Simulation summary

Compound	Space group	Theory	Remark	Magnetic moment [μB/atom]
1T-TaSe2	P-3m1	r2SCAN+D4	-	0.00
Pd4Al	#87	r2SCAN meta-GGA	-	0.00
Hf2MnCo3	#166	r2SCAN meta-GGA	-	0.91
YRuSi	#129	r2SCAN meta-GGA	-	0.00
Zn8In3Ga5O20	#194	r2SCAN meta-GGA	-	0.00
SrLa4NiS4	#63	r2SCAN meta-GGA	-	0.00
Hf3GaC2	#166	r2SCAN meta-GGA	-	0.00
La2Te3O12	#15	r2SCAN meta-GGA	-	0.00
AgVO2(OH)2	#15	r2SCAN+rVV10	-	0.00
Sr4CuO2(O2)3	#9	r2SCAN+U+rVV10	-	0.00
Y5Ag2Bi	#140	r2SCAN meta-GGA	-	0.00
BaMg2Ga2N4	P4/m	r2SCAN+rVV10	-	0.00
Fe2Co2BAs2	#87	r2SCAN meta-GGA	-	0.00
Ba3LaPd4	#11	r2SCAN meta-GGA	-	0.00
CsCu6O8	#71	r2SCAN meta-GGA	the magnetic order is undecided	0.00
K4Ce3O7(O2)	Cm	r2SCAN meta-GGA	-	0.00